DFT results

- CaLa3Se4 (Pm-3m, cubic): r2SCAN+rVV10 mean atomic volume 27.7 Å^3/atom
- FeCoRhGa (F-43m, cubic): r²SCAN mean atomic volume 12.6 Å^3/atom
- Na3Ce3SnS8 (R-3m): r2SCAN+rVV10 mean atomic volume 25.1 Å^3/atom
- Hf4VSn (C2/c, monoclinic): r²SCAN mean atomic volume 21.3 Å^3/atom
- CrPSe3 (Pnma, orthorhombic): r2SCAN+rVV10 mean atomic volume 22.4 Å^3/atom
- BaPdPtSn2 (I-4m2, tetragonal): r²SCAN mean atomic volume 25.4 Å^3/atom
- Rb2NaIn3Br6 (C2/m, monoclinic): r2SCAN+rVV10 mean atomic volume 35.2 Å^3/atom
- Hf4Ru3Ir (I4/mmm): r²SCAN mean atomic volume 17.0 Å^3/atom
- Sr3Os2O9 (R-3m, rhombohedral): r²SCAN mean atomic volume 12.6 Å^3/atom
- ordered NaBa0.5Ca0.5Cl3 (R3, rhombohedral): r2SCAN+rVV10 mean atomic volume 27.7 Å^3/atom
- Sc4CuC2Bi (P-6m2, hexagonal): r²SCAN mean atomic volume 17.4 Å^3/atom
- Tl2TiCl6 (Fm-3m, cubic): r2SCAN+rVV10 mean atomic volume 25.4 Å^3/atom